Compound, Symmetry, Case, Method, Optical absorption threshold at 10 per micron [eV], Optical reflectivity at a wavelength of 589 nm [%], Real part of the complex refractive index at 589 nm, Extinction coefficient at 589 nm, Real part of the complex refractive index at 193 nm, Extinction coefficient at 193 nm
B2GeMgO6, R-3, at 2 GPa, r²SCAN, 6.606, 7.856, 1.779, 0.000, 2.103, 0.099
Ge2Bi2S5, P-3m1, "+2.4% biaxial strain in the (0001) plane, other dimensions held", r2SCAN+rVV10, 1.604, 48.96, 5.024, 1.756, 0.829, 1.681